When Al substituting for Sn in KSn2I5 (Fmmm) (1 in 8) is calculated with r2SCAN, the lattice constant a is 12.66 Å, the lattice constant b is 12.97 Å, the lattice constant c is 15.78 Å, the mean distance from the doped site to its 8 nearest neighbours is 3.592 Å and the change in volume per atom is 0.778 %.

We ran PBEsol on CaGa4 (Fmmm) and found that its lattice constant a is 6.096 Å, its lattice constant b is 6.074 Å, its lattice constant c is 10.59 Å, its density is 5.403 g/cm³, its mean distance to the nearest neighbour is 2.661 Å and its mean distance from Ga to its 4 nearest neighbours is 2.565 Å.

When Pb substituting for Bi (4-fold site) in Ba2Pd4SbBi3 (C222) (1 in 9) is calculated with r2SCAN, the lattice constant a is 6.903 Å, the lattice constant b is 6.922 Å, the lattice constant c is 10.89 Å, the mean distance from the doped site to its 4 nearest neighbours is 2.764 Å and the change in volume per atom is -0.170 %.

When Pt5Ag (P4/mmm) is calculated with r2SCAN, the lattice constant a is 2.781 Å, the lattice constant c is 12.09 Å, the density is 19.25 g/cm³, the mean distance to the nearest neighbour is 2.780 Å and the shortest distance between two atoms is 2.779 Å.

We ran PBEsol on a free-standing 2D crystal of GdTe3 (gadolinium tritelluride) and found that its lattice constant a is 4.292 Å and its height between the outermost atoms is 9.049 Å.

We ran r2SCAN on Ag substituting for Ni (site 3 of 4) in Ni9ZnGa2 (P4/mmm) (1 in 36) and found that its lattice constant a is 3.561 Å, its lattice constant c is 10.61 Å, its mean distance from the doped site to its 12 nearest neighbours is 2.585 Å and its change in volume per atom is 1.335 %.

We ran r2SCAN on Y6SiS5 (C2/m) and found that its lattice constant a is 6.841 Å, its lattice constant b is 11.88 Å and its lattice constant c is 6.852 Å.

We ran PBEsol on a (010)-oriented film of TaW3 (about 9 Å thick ({110} on the underlying cubic axes)) and found that its lattice constant a is 3.179 Å, its lattice constant b is 9.002 Å, its mean distance to the nearest neighbour is 2.693 Å and its height between the outermost atoms is 6.767 Å.